DFT results

We ran HSE06 on ordered Na2S0.5Se0.5 (space group #123) and found that its calculated band gap Eg is 3.2 eV.
When SbS2 (space group #5) is calculated with DSH, the calculated band gap Eg is 1.6 eV.